First-principles data

AM05 run on zirconium digermanide [Fddd, orthorhombic] finished: DOS within ~0.2 eV of E_F = 0.337 states/eV per atom